DFT results

With r²SCAN, we obtain for TiAgB (space group Cmcm) an a of 3.341 Å, a unit-cell parameter b of 14.78 Å, a unit cell dimension c of 3.060 Å, a density of 7.322 g/cm³, a mean nearest-neighbour distance of 2.181 Å and a distance from boron to the closest atom in its first coordination shell of 1.758 Å.

With r²SCAN, we obtain for orthorhombic TiSi3C4 (space group No. 25) (+0.5% biaxial strain in the (001) plane) an a of 3.141 Å, a unit-cell parameter b of 6.353 Å, a unit cell dimension c of 4.441 Å, a density of 3.376 g/cm³, a mean nearest-neighbour distance of 1.907 Å and a distance from titanium to the closest atom in its first coordination shell of 2.011 Å.

With r²SCAN, we obtain for Pd2CuAl (space group Fmmm) an a of 5.696 Å, a unit-cell parameter b of 5.702 Å, a unit cell dimension c of 6.685 Å, a density of 9.279 g/cm³, a mean nearest-neighbour distance of 2.618 Å and an average distance from Cu to its 12 nearest neighbors of 2.695 Å.

With r2SCAN+rVV10, we obtain for trigonal Sn2PtSe6 (space group No. 162) (+1.5% biaxial strain in the (0001) plane) an a of 6.637 Å, a unit cell dimension c of 6.019 Å, a density of 6.554 g/cm³, a mean nearest-neighbour distance of 2.570 Å, a distance from platinum to the closest atom in its first coordination shell of 2.525 Å and a longest Pt–X distance (X = first-shell neighbor) of 2.525 Å.